Simulation summary

Task: estimate the rev-vdW-DF2 result for CCHCCHC adsorbed on Ru(0001) precovered with 9.8 O per nm² (1.02 nm² cell) (remark: the layer rearranges into a higher form than its reference, and a lower one may exist).
Answer: net adsorbate charge (Bader partitioning of the electron density) -0.90 e, work function shift upon adsorption -0.64 eV and ω_max of the adsorbate (harmonic) 3048 1/cm

Task: estimate the rev-vdW-DF2 result for CH3N(CH2)NH2 on the (110) surface of tungsten.
Answer: net adsorbate charge (Bader partitioning of the electron density) -0.46 e, ΔΦ upon adsorption (1 adsorbate per 1.14 nm²) -1.29 eV and ω_max of the adsorbate (harmonic) 3327 1/cm

Task: estimate the rev-vdW-DF2 result for CH adsorbed on Cu(111).
Answer: net adsorbate charge (Bader partitioning of the electron density) -0.53 e, ΔΦ upon adsorption (1 adsorbate per 0.9 nm²) -0.06 eV and ω_max of the adsorbate (harmonic) 3009 1/cm

Task: estimate the rev-vdW-DF2 result for CNH on the (111) surface of platinum.
Answer: net adsorbate charge (Bader partitioning of the electron density) -0.13 e, ΔΦ upon adsorption (1 adsorbate per 1.29 nm²) -0.26 eV and ω_max of the adsorbate (harmonic) 3443 1/cm

Task: estimate the rev-vdW-DF2 result for CCHC* on Si-terminated HfSi(210) (cell axes b < c < a).
Answer: net adsorbate charge (Bader partitioning of the electron density) -2.61 e, ΔΦ upon adsorption (1 adsorbate per 1.07 nm²) 0.18 eV and ω_max of the adsorbate (harmonic) 2950 1/cm

Q: What does r2SCAN+rVV10 give for MeOH adsorbed on Ir(111), with a quarter layer of O in fcc hollows (2×2) (non-dissociative adsorption, θ = 0.98 nm⁻²)?
A: The Bader net charge on the adsorbed molecule or its fragments is 0.12 e and the Δφ upon adsorption is -0.88 eV.

Q: What does r2SCAN+rVV10 give for SF6 on α-cristobalite SiO2(101) with 4.9 single silanols per nm² (non-dissociative adsorption, θ = 0.61 nm⁻²)?
A: The Bader net charge on the adsorbed molecule or its fragments is -0.02 e and the adsorption-induced vacuum level shift is -0.02 eV.

Task: estimate the r2SCAN+rVV10 result for trisilylamine adsorbed on β-Si3N4(0001) with 6.0 F and 6.0 NH per nm² (non-dissociative adsorption, θ = 0.67 nm⁻²).
Answer: Bader net charge on the adsorbed molecule or its fragments 0.05 e and adsorption-induced vacuum level shift -0.03 eV